Computed values

According to DFT (PBEsol), the perovskite polymorph of CaTiO3 (film with -3% biaxial strain in the (001) plane, Pm symmetry, pseudocubic frame with a ≤ b) (remark: the same calculation in PBEsol on the r2SCAN+rVV10 structure missed its lab check) has an optical permittivity along a of 6.10, an optical permittivity along b of 6.09 and an optical permittivity along c of 5.52.
According to DFT (PBEsol), 2D SnS (monolayer, SnS prototype) (with +4% strain applied biaxially, polarization flipped uniformly at constant lattice parameters) (remark: not checked against measurements) has a switching barrier of 15.37 meV per 4-atom cell.
According to r2SCAN + Landauer transport, the fcc Cu(001) / Si-terminated C11b MoSi2(001) junction (stacking from bottom to top, 8:5 coincidence cell, strain ≤ 0.1%, close-packed rows rotated by 18° from one crystal to the next) (remark: this method missed its lab check on sharp joins of pure metals; an idealized interface; sensitive to the cell, as the crystal has few channels; it has moments that may be an artifact) has a specific resistance of 37.2 fΩ m², a mean electron reflection probability (incident from the lower Cu) of 97.8 %, a mean electron reflection probability (incident from the upper MoSi2) of 80.4 % and a Landauer conductance per area of 0.02395 ×10¹⁵ S/m².
According to harmonic transition-state theory on RPBE//rev-vdW-DF2, the dissociation of adsorbed CHCHCHCHC into adsorbed CHCHCHC and adsorbed CH on the Ru/Si-terminated (110) surface of CsCl-type RuSi (remark: the surface itself rearranges) has a log10 of the forward rate constant in s⁻¹ (200 °C) of -1.2, a log10 of the forward rate constant in s⁻¹ (300 °C) of 1.2 and a log10 of the forward rate constant in s⁻¹ (400 °C) of 2.9.
At the transition-state theory on rev-vdW-DF2//r2SCAN+rVV10 level, the reaction [C5H14NSi]* + MoCp2H2 → H* + [C5H14NSi]MoH(C5H5)2* (MoCp2H2 = bis(cyclopentadienyl)dihydridomolybdenum) at a full inhibitor layer of (dimethylamino)trimethylsilane (bound by SiMe3(NMe2) → SiC5H14N* + ½ H2; 2.0 per nm²) on bare W(110) slab (cell footprint 1.48 nm², gas pressure set to 10 Pa) (remark: not checked against measurements; a structure isn't fully relaxed; from a constrained structure, not a true saddle; with estimated vibrations) shows a log10 of the rate constant of the reaction from the adsorbed state in s⁻¹ (250 °C) of -27.6.
At the DFT (PBEsol) level, a substitutional Cr dopant (CrIr) in fcc iridium (remark: this method missed its lab check) shows an isotropic principal value of the elastic dipole (positive if it expands the crystal) of -6.2 eV.
According to rev-vdW-DF2, an adlayer of (CH3)3CN on Mo/N-terminated β-Mo2N(001) (1.62 nm² cell) (remark: not checked against measurements; the surface itself rearranges; a forced packing, past saturation) has a mean formation energy per adsorbate (4.9 per nm², against CH4(g), NH3(g) and H2(g)) of 2.94 eV and a mean formation energy per adsorbate (5.6 per nm², against CH4(g), NH3(g) and H2(g)) of 3.59 eV.
According to LAK on r2SCAN geometries, an O atom (bonded to 1 Ga and 3 Zn; 2.96 Å from the defect) at an O vacancy holding one H (charge -1; as H on metal; the missing O was bonded to 2 Ga and 2 Zn; nearest metals Ga at 1.3 Å, Zn at 1.8 Å, Zn at 2.1 Å, Zn at 3.2 Å and Zn at 3.4 Å) in amorphous Ga-Zn oxide (Ga:Zn = 1:1) (remark: such values missed their lab check; a learned potential made the glass; metals trap two of the electrons, and in HSE06 such forms are almost never as stable as charge +1) has a quadrupole coupling C_Q of ¹⁷O of 2.64 MHz.
At the PBEsol + non-self-consistent spin-orbit coupling on rescaled r2SCAN geometries level, a freestanding 1.72-nm-thick (100)-oriented thin film of TaAs (tantalum arsenide) (space group #109) (10-layer slab at 300 K, current in the [001] direction) (remark: not checked against measurements) shows a ballistic conductance per width (Fermi level shifted by -0.2 eV) of 1.77 G₀/nm, a ballistic conductance per width (Fermi level shifted by -0.1 eV) of 1.75 G₀/nm, a ballistic conductance per width (Fermi level shifted by +0.1 eV) of 2.27 G₀/nm and a ballistic conductance per width (Fermi level shifted by +0.2 eV) of 3.05 G₀/nm.
At the r2SCAN ΔSCF level, the nearest metal to an H on metal at an O vacancy holding one H (charge -1; with two electrons trapped on metals) in amorphous mixed oxide of indium, gallium and zinc in the atomic proportions 1:1:4 (remark: not checked against measurements; a learned potential made the glass; without the cell's charged background, about 0.2 eV higher per unit of positive charge; most sites may ionize in a larger cell; some sites include a lasting rearrangement of the glass; most sites are probably less stable than at charge +1) shows a core-level Ga 2p binding-energy shift (relative to its element's mean in the defect-free film, mean over 4 sites where that is Ga) of 0.01 eV, a core-level Ga 2p binding-energy shift (relative to its element's mean in the defect-free film, lowest of 4 sites where that is Ga) of -0.24 eV, a core-level Ga 2p binding-energy shift (relative to its element's mean in the defect-free film, highest of 4 sites where that is Ga) of 0.25 eV, a core-level Zn 2p binding-energy shift (relative to its element's mean in the defect-free film, mean over 8 sites where that is Zn) of 0.20 eV, a core-level Zn 2p binding-energy shift (relative to its element's mean in the defect-free film, lowest of 8 sites where that is Zn) of -0.12 eV and a core-level Zn 2p binding-energy shift (relative to its element's mean in the defect-free film, highest of 8 sites where that is Zn) of 0.61 eV.
According to DFT (r2SCAN), an O atom (bonded to 2 In and 1 Ga; 4.00 Å from the defect) at an O vacancy (charge 0; the missing O was bonded to 1 In, 1 Ga and 1 Zn; nearest metals Ga at 1.5 Å, In at 1.7 Å, Zn at 2.0 Å, Ga at 3.1 Å and Zn at 3.5 Å) in amorphous mixed oxide of indium, gallium and zinc in the atomic proportions 2:1:1 (remark: such values missed their lab check; a learned potential made the glass) has a quadrupole coupling C_Q of ¹⁷O of 5.15 MHz and a field-gradient asymmetry η of 0.66.
At the DFT (r2SCAN) level, an O atom (bonded to 4 In; 3.89 Å from the defect) at interstitial H (charge -1; as a hydroxyl; nearest metals In at 2.7 Å, In at 2.8 Å, In at 2.8 Å, In at 2.8 Å and In at 2.9 Å) in a-In-Zn-O (cation ratio In:Zn = 5:1) (remark: such values missed their lab check; a learned potential made the glass; metals trap two of the electrons, and in HSE06 such forms are almost never as stable as charge +1; includes a lasting rearrangement of the glass; the sign means little, as η is near 1) shows a quadrupole coupling C_Q of ¹⁷O of 1.78 MHz and a field-gradient asymmetry η of 0.99.
At the DD-PBE0 level, hydrogen interstitial (H_i) in amorphous Ga2O3 (simulation cell of 180 atoms, sample ID 8) (remark: a learned potential made the glass; the activation energy is too high, to judge by measurements) shows a long-range migration barrier from the deepest site (charge +1) of 1.34 eV.
At the DFT (r2SCAN) level, an O atom (bonded to 1 In, 2 Ga and 1 Zn; 2.77 Å from the defect) at interstitial H (charge +1; as a hydroxyl; nearest metals In at 2.7 Å, Ga at 2.7 Å, In at 2.8 Å, In at 2.8 Å and Ga at 3.2 Å) in amorphous In-Ga-Zn oxide (In:Ga:Zn = 4:2:3) (remark: such values missed their lab check; a learned potential made the glass) shows a quadrupole coupling C_Q of ¹⁷O of 3.57 MHz and a field-gradient asymmetry η of 0.71.
At the DFT (r2SCAN) level, a substitutional F impurity at the O site (FO) in ordered Hf0.5Zr0.5O2 (space group #7) (ordered alloy, lowest-energy configuration for each charge state) (remark: the supercell may bias an open shell's anisotropy; not checked against measurements) shows a slope of the formation energy with tensile biaxial strain in the (001) plane (charge 0) of -17 meV/% and a slope of the formation energy with tensile strain under uniaxial stress along [100] (charge 0) of 4 meV/%.
According to ωB97M-V//ωB97X-D3(BJ), the gas-phase ion-pair dissociation e⁻ + AlF2Br → AlFBr⁺ + F⁻ + e⁻ (remark: not checked against measurements) has a thermochemical threshold energy at 0 K of 11.21 eV.
At the DFT-LDA level, a 5-layer stack of WS2 in AbA BaB CbC BaB AbA stacking (sites labeled bottom to top, uppercase for anions and lowercase for cations) (remark: not checked against measurements) shows a valence band maximum relative to the vacuum above of -5.309 eV and a conduction band minimum relative to the vacuum above of -4.356 eV.
According to a collision-limit estimate on ωB97M(2)//PBE0-D3(BJ), the gas-phase reaction MoPhF5 → MoF5 + Ph (remark: not checked against measurements) has a log10 of an upper bound on the high-pressure rate constant in s⁻¹ (200 °C) of 3.0, a log10 of an upper bound on the high-pressure rate constant in s⁻¹ (300 °C) of 5.9 and a log10 of an upper bound on the high-pressure rate constant in s⁻¹ (400 °C) of 7.9.
According to a mean-field microkinetic model on optB88-vdW//rev-vdW-DF2 (worse than guessing on published processes), the Ir(acac)(CO)2/purge/SiH3CH3/purge thermal ALD sequence for IrSi on IrSi(011) (Si termination, axes b < a < c) (doses: 10 Pa for 2 s then 100 Pa for 10 s, with 5 s purges, acac: acetylacetonate) (remark: this model missed its lab check; growth from the precursor alone may be false; the precursor already loosens a ligand as it lands; the model has no sink for the precursor's carbon, so any that stays limits growth; saturation is unsure, as dense layers rebuild the surface; self-limited growth, off the film's composition, with solid C favoured) has a net Ir growth per cycle (300 °C) of 7.1 atoms/nm² and a net Si growth per cycle (300 °C) of 12 atoms/nm².
According to ωB97M-V//ωB97X-D3(BJ), the gas-phase dissociative electron attachment e⁻ + Si(iBu)F2 → Si(iBu)F + F⁻ (remark: not checked against measurements) has a thermochemical threshold energy at 0 K of 1.69 eV.
According to RPBE, Mo substituting for Al at the Σ5 (310)[001] symmetric tilt grain boundary in CsCl-type RhAl (one solute atom per 0.84 nm²) (remark: not checked against measurements) has a Rice-Wang change in the work of separation per solute atom (negative if embrittling) (solute at its most stable site on either fracture surface) of 0.35 eV.
According to r2SCAN + a Boltzmann size-effect model, AlB2-type scandium diboride ((10-10) surface orientation, [-12-10] transport direction, no grain boundaries, purely diffuse surface scattering) (remark: not checked against measurements; its bulk resistivity comes from a calculation that missed its lab check) has a square-wire resistivity at 295 K (5 nm wide) of 27.0 μΩ cm, a square-wire resistivity at 295 K (10 nm wide) of 17.5 μΩ cm and a square-wire resistivity at 295 K (20 nm wide) of 12.7 μΩ cm.
At the LC-ωPBE-D3(BJ)/SMD//B3LYP-D4 level, the aqueous cleavage of the Si-F bond of Si(OSiH3)(OH)2-F (a cluster model of fluorinated SiO2) by acid hydrolysis with H3O⁺ (3 further explicit waters, etchant at 1 mol/L, associative path) (remark: this method missed its lab check; probably too high, as the hydronium must stay beside the bond) shows a Gibbs energy of the product complex relative to the separated reactants (25 °C) of 62.3 kJ/mol.
At the HSE06 on r2SCAN geometries level, an O atom (bonded to 3 In and 1 Ga; 2.68 Å from the defect) at interstitial H (charge +1; as a hydroxyl; nearest metals In at 2.6 Å, Zn at 2.7 Å, In at 2.7 Å, Ga at 2.7 Å and In at 2.8 Å) in amorphous mixed oxide of indium, gallium and zinc in the atomic proportions 3:1:1 (remark: such values missed their lab check; a learned potential made the glass) shows a quadrupole coupling C_Q of ¹⁷O of -2.41 MHz.